First-principles data

Q: What does r2SCAN+rVV10 give for amorphous zinc silicon tungsten tin oxide (Si/(Zn+Si+W+Sn) = 0.3, W/(Zn+Si+W+Sn) = 0.2, Sn/(Zn+Si+W+Sn) = 0.15) (remark: a learned potential made the glass)?
A: The phonon heat capacity Cv(500 K) in the harmonic approximation is 0.525 J g⁻¹ K⁻¹ and the phonon heat capacity Cv(600 K) in the harmonic approximation is 0.548 J g⁻¹ K⁻¹.

Q: What does r2SCAN+rVV10 give for amorphous Si85Ba15 oxynitride with 52% N (remark: a learned potential made the glass; this method failed its lab check; its conductivities tend to be low)?
A: The diffuson thermal conductivity (Allen-Feldman) at 300 K is 0.812 W/mK and the thermal diffusivity a (T = 300 K) is 0.457 mm²/s.

Task: estimate the r2SCAN+rVV10 result for amorphous SiN₀.₀₆₄ (density 2.399 g/cm³) (remark: a learned potential made the glass).
Answer: cell pressure 1.0 GPa

Task: estimate the DFT-r2SCAN result for amorphous silicon scandium titanium oxide (Sc/(Si+Sc+Ti) = 0.2, Ti/(Si+Sc+Ti) = 0.1) (remark: a learned potential made the glass).
Answer: energy of formation -3.064 eV per atom